DFT results

formula & case & method & remark & result \\
\hline
a-Ga-Zn-O (cation ratio Ga:Zn = 2:1) & metal with a share of the trapped electrons at an O vacancy holding one H (charge -1; with two electrons trapped on metals) & r2SCAN ΔSCF & not checked against measurements; a learned potential made the glass; some sites may ionize in a larger cell; some sites include a lasting rearrangement of the glass & 1-sigma scatter of the Ga 2p core-electron binding energy shift (ΔCEBE) across 40 sites where the atom concerned is gallium 0.24 eV; 1-sigma scatter of the Zn 2p core-electron binding energy shift (ΔCEBE) across 11 sites where the atom concerned is zinc 0.32 eV \\
a-InGaZnO (In:Ga:Zn = 2:3:1) & nearest metal to an H on metal at an O vacancy holding two H (charge +2) & HSE06 ΔSCF on r2SCAN geometries & not checked against measurements; a learned potential made the glass; some sites include a lasting rearrangement of the glass & 1-sigma scatter of the Ga 2p core-electron binding energy shift (ΔCEBE) across 8 sites where the atom concerned is gallium 0.27 eV \\
a-InGaZnO4 & nearest metal to an H on metal at an O vacancy holding one H (charge -1; with two electrons trapped on metals) & r2SCAN ΔSCF & not checked against measurements; a learned potential made the glass; most sites may ionize in a larger cell; some sites aren't minima in HSE06; some sites include a lasting rearrangement of the glass; most sites are probably less stable than at charge +1 & 1-sigma scatter of the Ga 2p core-electron binding energy shift (ΔCEBE) across 24 sites where the atom concerned is gallium 0.21 eV \\
a-InGaZnO (In:Ga:Zn = 4:1:1) & nearest metal to an H on metal at an O vacancy holding one H (charge +1) & HSE06 ΔSCF on r2SCAN geometries & not checked against measurements; a learned potential made the glass & 1-sigma scatter of the Ga 2p core-electron binding energy shift (ΔCEBE) across 6 sites where the atom concerned is gallium 0.22 eV \\
amorphous In-Ga oxide (In:Ga = 1:5) & metal with a share of the trapped electrons at interstitial H (charge -1; with two electrons trapped on metals) & LAK ΔSCF on r2SCAN geometries & not checked against measurements; a learned potential made the glass; some sites may ionize in a larger cell; some sites aren't minima in HSE06; most sites include a lasting rearrangement of the glass; most sites are probably less stable than at charge +1 & 1-sigma scatter of the Ga 2p core-electron binding energy shift (ΔCEBE) across 35 sites where the atom concerned is gallium 0.27 eV \\
a-Ga-Zn-O (cation ratio Ga:Zn = 1:2) & metal with a share of the trapped electrons at an O vacancy holding one H (charge -1; with two electrons trapped on metals) & r2SCAN ΔSCF & not checked against measurements; a learned potential made the glass; some sites may ionize in a larger cell; some sites include a lasting rearrangement of the glass; most sites are probably less stable than at charge +1 & 1-sigma scatter of the Ga 2p core-electron binding energy shift (ΔCEBE) across 18 sites where the atom concerned is gallium 0.33 eV; 1-sigma scatter of the Zn 2p core-electron binding energy shift (ΔCEBE) across 25 sites where the atom concerned is zinc 0.32 eV \\